* reaction of [NbO(OH)3(H2O)2] with C5H8O2 in water to give [NbO(C5H7O2)(OH)2(H2O)] and 2 H2O, ligand, in any protonation state: acetylacetonate: PBE0-D3(BJ)/SMD//B3LYP-D4 with no outer waters (remark: not checked against measurements, and ωB97M-V/SMD's mean absolute error on binding constants is 8.1 log units) decimal logarithm of the equilibrium constant K at 25 °C 8.4
* aqueous equilibrium [TiO2Cl(OH)]²⁻ + Cl⁻ + H2O + H⁺ ⇌ [TiOCl2(OH)2(H2O)]²⁻: PBE0-D3(BJ)/SMD//B3LYP-D4 with 12 explicit outer waters (remark: not checked against measurements, and ωB97M-V/SMD's mean absolute error on binding constants is 1.8 log units; a species often fell apart among outer waters) decimal logarithm of the equilibrium constant K at 25 °C 2.8
* aqueous equilibrium [NbO(OH)4(H2O)]⁻ + C4H6O6 ⇌ [NbO(C4H4O6)(OH)2]⁻ + 3 H2O, ligand, in any protonation state: L-tartrate: ωB97M-V/SMD//B3LYP-D4 with 12 explicit outer waters plus a DLPNO-CCSD(T) correction found without them (remark: not checked against measurements, and ωB97M-V/SMD's mean absolute error on binding constants is 1.8 log units) decimal logarithm of the equilibrium constant K at 25 °C 9.9
* formation of [Zr(CO3)(OH)2(H2O)3] from [Zr(OH)4(H2O)2], HCO3⁻ and H⁺ in aqueous solution with release of H2O, ligand, in any protonation state: carbonate: PBE0-D3(BJ)/SMD//B3LYP-D4 with 12 explicit outer waters (remark: not checked against measurements, and ωB97M-V/SMD's mean absolute error on binding constants is 1.8 log units) decimal logarithm of the equilibrium constant K at 25 °C 11.2
* formation of [MoCl4(H2O)2] and H2O from [MoCl3(OH)(H2O)2], Cl⁻ and H⁺ in aqueous solution: ωB97M-V/C-PCM//B3LYP-D4 with no outer waters and a literature proton hydration energy (remark: not checked against measurements, and ωB97M-V/SMD's mean absolute error on binding constants is 8.1 log units) decimal logarithm of the equilibrium constant K at 25 °C -5.4
* the aqueous equilibrium [NbO(OH)3(H2O)2] + H4SiO4 ⇌ [NbO(H3SiO4)(OH)2(H2O)2] + H2O, ligand, in any protonation state: silicate: PBE0-D3(BJ)/SMD//B3LYP-D4 with no outer waters (remark: not checked against measurements, and ωB97M-V/SMD's mean absolute error on binding constants is 8.1 log units) decimal logarithm of the equilibrium constant K at 25 °C 3.2
* reaction of [Ti(OH)4(H2O)2] with C6H6O in water to give [Ti(C6H5O)(OH)3(H2O)] and 2 H2O, ligand, in any protonation state: phenolate: r2SCAN-D4/SMD//B3LYP-D4 with no outer waters (remark: not checked against measurements, and ωB97M-V/SMD's mean absolute error on binding constants is 8.1 log units) decimal logarithm of the equilibrium constant K at 25 °C 1.9
* reaction [RuF2(OH)2(H2O)2] + HF ⇌ [RuF3(OH)(H2O)2] + H2O in aqueous solution: ωB97M-V/C-PCM//B3LYP-D4 with no outer waters (remark: not checked against measurements, and ωB97M-V/SMD's mean absolute error on binding constants is 8.1 log units) decimal logarithm of the equilibrium constant K at 25 °C 3.4